Calculations on Co_{i} in beta-gallium oxide with DD-RSH-CAM yield a nearest-neighbour Co–O distance, charge state +5 of 1.92 Å, a nearest-neighbour Co–O distance, charge state +3 of 1.82 Å, a nearest-neighbour Co–O distance, charge state +2 of 1.86 Å and a nearest-neighbour Co–O distance, charge state +1 of 1.84 Å.

With ωB97X-D3(BJ), we obtain for the reactant complex of the gas-phase reaction HfCpCl3 + Si(NH2)4 → Hf(NHSi(NH2)3)Cl3 + CpH (singlet; second reactant: a molecular model of an amino group; surface modeled: silicon nitride) a Hf–C distance (bond broken in the reaction) of 2.50 Å, a Mayer bond index of the Hf-C bond that the reaction cleaves of 1.84, a H–N distance (bond broken in the reaction) of 1.01 Å, a Mayer bond index of the H-N bond that the reaction cleaves of 0.89, a Hf–N separation for the bond created by the reaction of 2.37 Å and a bond order (Mayer) of the Hf–N bond formed on going from reactants to products of 0.49.

Calculations on antipolar orthorhombic Hf0.5Zr0.5O2 (Pbca) with 6.25 cat.% Y, 6.25 cat.% Gd and charge-compensating oxygen vacancies (3.12% of O sites) (cell and ions relaxed to zero stress, single Hf14Zr14Y2Gd2O62 SQS cell) with r2SCAN meta-GGA (remark: not checked against measurements) yield an energy difference from the polar Pca2_1 phase, E − E(Pca2_1) of -0.9 meV per formula unit.

Calculations on an O atom (bonded to 2 Ga and 1 Zn; 3.96 Å from the defect) at interstitial H (charge -1; as a hydroxyl; nearest metals Ga at 2.4 Å, Zn at 2.4 Å, Ga at 2.7 Å, Ga at 2.9 Å and Ga at 2.9 Å) in non-crystalline Ga-Zn oxide of metal composition Ga:Zn = 2:1 with r2SCAN meta-GGA (remark: such values missed their lab check; a learned potential made the glass; metals trap two of the electrons, and in HSE06 such forms are almost never as stable as charge +1; includes a lasting rearrangement of the glass) yield a ¹⁷O C_Q of 3.65 MHz and an EFG tensor asymmetry of 0.55.

Calculations on the reaction H2S(g) → S(surface) + H2(g) on initially bare Al(111), after adsorbing 10.9 S per nm² (0.83 nm² cell) with r2SCAN+rVV10 (remark: this method missed its lab check; a rebuilt layer, which a real surface needn't reach) yield a coverage-averaged reaction energy, 0 → this coverage of -1.76 eV.

With rev-vdW-DF2//r2SCAN+rVV10, we obtain for the reaction SiMe2(nOct)(NMe2) → SiMe2(nOct)* + NMe2* (SiMe2(nOct)(NMe2) = (dimethylamino)dimethyl(octyl)silane) on a-Al2O3 with an OH site density of 7.2 sites/nm² (slab cell with a surface area of 2.22 nm²) (remark: r2SCAN+rVV10 missed its lab check on barriers; a lower path may exist; crowded by its periodic images; one patch of a glass that a learned potential made; the slab has a lower form) an activation barrier from the adsorbed state of 1.99 eV.

Calculations on the prereaction complex for the Si(OH)(OSiH3)2(OSiCl2(CH2CH2CH3)) + HCl channel of the gas-phase SiCl3(CH2CH2CH3) + Si(OH)2(OSiH3)2 reaction (singlet; second reactant: a molecular model of a geminal silanol; surface modeled: silica) with PW6B95-D3(BJ)//ωB97X-D3(BJ) (remark: not checked against measurements) yield an enthalpy at 298 K with respect to the infinitely separated reactants of -29.5 kJ/mol.

Calculations on an O atom (bonded to 1 Ga and 2 Zn; 3.33 Å from the defect) at an O vacancy (charge +2; the missing O was bonded to 3 Ga; nearest metals Ga at 1.7 Å, Ga at 1.9 Å, Zn at 3.1 Å, Zn at 3.3 Å and Ga at 3.4 Å) in amorphous oxide with a metal composition of In:Ga:Zn = 1:3:2 with r2SCAN meta-GGA (remark: such values missed their lab check; a learned potential made the glass; includes a lasting rearrangement of the glass) yield a ¹⁷O C_Q of 4.36 MHz and an EFG tensor asymmetry of 0.58.